Simulation summary

1. HfO₂(001) (monoclinic, clean surface), B atom (in BCl2; bonded to 2 Cl, and to 2 O of the surface) of reacted BCl3 (split into BCl2 (on Hf and O) and Cl (on Hf)), coverage 0.95 × 10¹⁴ cm⁻²: r2SCAN ΔSCF on r2SCAN+rVV10 geometries (remark: not checked against measurements; the surface is metastable, as it has a lower form; other products may be lower) XPS chemical shift of B 1s vs. B bonded to 3 Cl in BCl₃(g) -1.57 eV, B 1s CLS in the initial-state approximation, relative to B bonded to 3 Cl in an isolated BCl₃ molecule -0.37 eV, final-state contribution to the B 1s core-level shift relative to B bonded to 3 Cl in gas-phase BCl₃ -1.20 eV
2. cubic BN (boron nitride) (space group F-43m), native boron interstitial, charge +1, atom: B with 4 N at 1.55 to 1.63 Å, 2.7 Å from the defect: r2SCAN ΔSCF (remark: such values missed their lab check, which had only other elements) B 1s XPS chemical shift relative to the defect-free host 0.88 eV, initial-state B 1s binding-energy shift with respect to the pristine crystal 0.97 eV, screening contribution to the B 1s binding-energy shift with respect to the pristine crystal -0.09 eV
3. clean Si(100)-p(2×2) with buckled dimers, B atom (in C2H6B; bonded to 2 C, and to Si of the surface) of reacted BMe3 (split into C2H6B (on Si) and CH3 (on Si)), coverage 0.85 × 10¹⁴ cm⁻²: HSE06 ΔSCF on r2SCAN+rVV10 geometries (remark: not checked against measurements; other products may be lower; less sure, as electrons probably drifted into a level that the hole pulls down) core-level B 1s binding-energy shift (relative to B bonded to 3 C in gaseous BMe3) -1.51 eV
4. adsorbate-free Mo(110), B atom (in B2H5; bonded to 3 H and B, and to 2 Mo of the surface) of reacted B2H6 (split into B2H5 (on Mo) and H (on Mo)), coverage 0.89 × 10¹⁴ cm⁻²: r2SCAN ΔSCF on r2SCAN+rVV10 geometries (remark: not checked against measurements; other products may be lower) B 1s CLS (reference: B bonded to 4 H and B in B₂H₆ gas, adsorbate-free surface WF added) -3.55 eV, initial-state component of the B 1s binding-energy shift with respect to B bonded to 4 H and another B in the free B₂H₆ molecule (vacuum-referenced by adding the adsorbate-free surface's work function) 0.13 eV, screening contribution to the B 1s binding energy shift with respect to B bound to 4 H and B in gaseous B₂H₆ (adsorbate-free surface work function added) -3.68 eV
5. 4H-silicon carbide, complex formed by nitrogen replacing carbon and boron replacing carbon, 4H polytype, charge 0, on the C site with 4 Si at 1.89 Å and the C site with 4 Si at 1.88 to 1.90 Å, atom: B with 4 Si at 1.89 to 1.93 Å, part of the defect: HSE06 ΔSCF on r2SCAN geometries (remark: such values missed their lab check, which had only other elements) B 1s binding energy minus that of boron substituting for silicon in charge state -1 -3.49 eV
6. pristine CoSi₂(111) terminated by a complete Si–Co–Si triple layer, B atom (in BF2; bonded to 2 F, and to Co of the surface) of reacted BF3 (split into BF2 (on Co) and F (on Si)), coverage 0.91 × 10¹⁴ cm⁻²: r2SCAN ΔSCF on r2SCAN+rVV10 geometries (remark: not checked against measurements; other products may be lower) B 1s BE shift from B with 3 bonded F neighbors in BF₃ vapor (WF of the adsorbate-free surface added) -6.26 eV, initial-state B 1s CLS vs B bonded to 3 F in BF₃(g), after adding Φ of the adsorbate-free surface -1.13 eV, core-hole screening part of ΔE_B(B 1s) relative to B coordinated by 3 F in BF₃(g), with the adsorbate-free work function Φ added -5.13 eV
7. amorphous Si3N4 with 4.3 NH2 and 4.3 NH per nm², B atom (bonded to 3 F, and to N of the surface) of intact adsorbed BF3, coverage 0.86 per nm²: HSE06 ΔSCF on r2SCAN+rVV10 geometries (remark: not checked against measurements; one small patch, and a learned potential made the glass; the surface is metastable, as it has a lower form) XPS chemical shift of B 1s vs. B bonded to 3 F in BF₃(g) -5.03 eV
8. low-cristobalite SiO₂ (101) facet terminated by single silanols at 4.9/nm², B atom (in BClHO; bonded to O and Cl, and to O of the surface) of the adsorbed product of the step O-BCl2* + H2O → O-BCl(OH)* + HCl (earlier: BCl3 binds at O-H and loses Cl as HCl), coverage 0.61 × 10¹⁴ cm⁻²: HSE06 ΔSCF on r2SCAN+rVV10 geometries (remark: not checked against measurements; the product may have lower forms) XPS chemical shift of B 1s vs. B bonded to 3 Cl in BCl₃(g) -0.98 eV
9. clean (110)-oriented RuAl surface, B atom (bonded to 3 C, and to 2 Ru of the surface) of intact adsorbed BMe3, coverage 1.00 × 10¹⁴ cm⁻²: RPBE ΔSCF on r2SCAN+rVV10 geometries (remark: not checked against measurements) core-level B 1s binding-energy shift (relative to B bonded to 3 C in gaseous BMe3, after adding the adsorbate-free surface's work function) -2.71 eV
10. adsorbate-free Co(0001), B atom (in B2H5; bonded to 3 H and B, and to 3 Co of the surface; one of 2 alike) of reacted B2H6 (split into B2H5 (on Co) and H (on Co)), coverage 1.19 × 10¹⁴ cm⁻²: r2SCAN ΔSCF on r2SCAN+rVV10 geometries (remark: not checked against measurements; other products may be lower) B 1s CLS (reference: B bonded to 4 H and B in B₂H₆ gas, adsorbate-free surface WF added) -3.20 eV, initial-state component of the B 1s binding-energy shift with respect to B bonded to 4 H and another B in the free B₂H₆ molecule (vacuum-referenced by adding the adsorbate-free surface's work function) 0.54 eV, screening contribution to the B 1s binding energy shift with respect to B bound to 4 H and B in gaseous B₂H₆ (adsorbate-free surface work function added) -3.74 eV
11. bare amorphous InGaZnO₄ substrate, B atom (bonded to 3 Cl, and to O of the surface) of intact adsorbed BCl3, coverage 0.86 × 10¹⁴ cm⁻²: HSE06 ΔSCF on r2SCAN+rVV10 geometries (remark: not checked against measurements; one small patch, and a learned potential made the glass; partly dissociated, with a bond stretched by over 18%; at best metastable, as a reacted form is lower) XPS chemical shift of B 1s vs. B bonded to 3 Cl in BCl₃(g) -0.98 eV
12. hydroxylated alpha-phase Al₂O₃ (0001) with 15.3 × 10¹⁴ bridging OH groups per cm², B atom (in BCl; bonded to Cl, and to 2 O of the surface) of the adsorbed product of the step O-H* + O-BCl2* → (O)2BCl* + HCl (earlier: BCl3 binds at O-H and loses Cl as HCl), coverage 0.73 × 10¹⁴ cm⁻²: r2SCAN ΔSCF on r2SCAN+rVV10 geometries (remark: not checked against measurements; the product may have lower forms) XPS chemical shift of B 1s vs. B bonded to 3 Cl in BCl₃(g) -3.26 eV, B 1s CLS in the initial-state approximation, relative to B bonded to 3 Cl in an isolated BCl₃ molecule -2.71 eV, final-state contribution to the B 1s core-level shift relative to B bonded to 3 Cl in gas-phase BCl₃ -0.55 eV
13. bare Ru(0001), B atom (in B2H5; bonded to 3 H and B, and to 2 Ru of the surface) of reacted B2H6 (split into B2H5 (on Ru) and H (on Ru)), coverage 0.99 per nm²: r2SCAN ΔSCF on r2SCAN+rVV10 geometries (remark: not checked against measurements; other products may be lower) B 1s CLS (reference: B bonded to 4 H and B in B₂H₆ gas, adsorbate-free surface WF added) -2.81 eV, initial-state component of the B 1s binding-energy shift with respect to B bonded to 4 H and another B in the free B₂H₆ molecule (vacuum-referenced by adding the adsorbate-free surface's work function) 0.90 eV, screening contribution to the B 1s binding energy shift with respect to B bound to 4 H and B in gaseous B₂H₆ (adsorbate-free surface work function added) -3.71 eV
14. orthorhombic Si₂N₂O (disilicon dinitride oxide) (space group Cmc2₁), complex formed by an oxygen vacancy and boron replacing silicon, charge +1, atom: B with 3 N at 1.47 to 1.48 Å, part of the defect: r2SCAN ΔSCF (remark: such values missed their lab check, which had only other elements) B 1s binding energy minus that of boron substituting for silicon in charge state -1 0.76 eV, initial-state component of the B 1s XPS chemical shift, referenced to boron substituting for silicon in the -1 charge state 0.91 eV, final-state component of the B 1s CLS (vs. B_Si with q = -1) -0.15 eV
15. cubic boron arsenide, complex formed by interstitial hydrogen and interstitial hydrogen, charge 0, atom: B with 1 H at 1.18 Å and 3 As at 2.03 to 2.04 Å, 1.2 Å from the defect: HSE06 ΔSCF on r2SCAN geometries (remark: such values missed their lab check, which had only other elements) B 1s XPS chemical shift relative to the defect-free host -0.98 eV